Within r2SCAN, AmBa4O5 [I4] is found to have a Ba 5d projected DOS at the Fermi level (states/eV per Ba atom) of 0.045, an Am 6d projected DOS at the Fermi level (states/eV per Am atom) of 0.031, an Am 5f projected DOS at the Fermi level (states/eV per Am atom) of 1.41 and an O 2p projected DOS at the Fermi level (states/eV per O atom) of 0.015. YbSeO4 [Cmcm] was studied in r2SCAN, where its volume-normalized absorption cross section of a small nanosphere in water (400–700 nm) equals 1.5 μm²/μm³ and its volume-normalized absorption cross section of a small nanosphere in water (700–1350 nm) equals 12 μm²/μm³.